With r2SCAN, we obtain for Cl substituting for O (5-fold site) in Sr2MgTeO6 (C2/m) (1 in 24) a substitutional energy of 4.1 eV.

With MACE-MPA-0 (machine-learned potential), we obtain for the point defect S_As (site 2 of 4) in Al3B3As4Sb2 (P3m1) (substituted fraction x = 1/12) a substitutional energy of -0.6 eV.

With HSE06, we obtain for the point defect Ga_Zn (site 1 of 3) in ordered Mg1.5Zn1.5La (R3m) (substituted fraction x = 1/12) a substitutional energy of -0.4 eV.

Calculations on the point defect Si_P (next to 3 P) in P2Se (P2_1/m) (substituted fraction x = 1/16) with HSE06+D3(BJ) yield a substitutional energy of 0.8 eV.

Calculations on C substituting for As (site 6 of 6) in Ga4PAs3 (Cm) (1 in 12) with r2SCAN yield a substitutional energy of 2.7 eV.

Calculations on the point defect Sn_Bi in InBi (P4/nmm) (substituted fraction x = 1/16) with OFR2 (remark: doubtful: it includes the strain energy of another functional's geometry) yield a substitutional energy of 0.4 eV.

Calculations on the point defect Ge_As (site 2 of 2) in In7P2As2Sb3 (Cm) (substituted fraction x = 1/6) with r2SCAN yield a substitutional energy of 1.3 eV.

Calculations on Ba substituting for K (next to 4 K, 3 Mg and 4 Sn) in K4MgCdSn2 (P-6m2) (1 in 16) with HSE06 (remark: doubtful) yield a substitutional energy of -0.4 eV.

With HSE06, we obtain for the point defect Ca_La in double perovskite MgLa2GeO6 (substituted fraction x = 1/8) (remark: doubtful: it includes the strain energy of another functional's geometry) a substitutional energy of 4.8 eV.

Calculations on vanadium substituting for titanium (next to 8 Rh and 4 Ti) in Ti3IrRh2 (P4/mmm) (substituted fraction x = 1/12) with PET-OMat-S (machine-learned potential) yield a substitutional energy of 1.0 eV.

Calculations on the point defect Ga_Hg in MgCd2HgTe4 (I-42m) (substituted fraction x = 1/4) with r2SCAN (remark: doubtful) yield a substitutional energy of 0.3 eV.

Calculations on Re substituting for In in orthorhombic InS (Pnnm) (1 in 16) with PBEsol yield a substitutional energy of 2.3 eV.

Calculations on the point defect Fe_Mo in beta-Mn-type Mo3Al2C (substituted fraction x = 1/12) with OFR2 (remark: doubtful: it includes the strain energy of another functional's geometry) yield a substitutional energy of 0.3 eV.

With r2SCAN, we obtain for Zn substituting for Sn (site 3 of 3) in Ca2Ag3AlSn4 (C222) (1 in 12) (remark: doubtful) a substitutional energy of 0.4 eV.

With PET-OMat-S (machine-learned potential), we obtain for the point defect Cu_Pt in VPt2Pd6 (Fmmm) (substituted fraction x = 1/6) a substitutional energy of 0.0 eV.

With HSE06, we obtain for La substituting for Ca in CaPd3Au2 (P6/mmm) (1 in 6) a substitutional energy of -1.4 eV.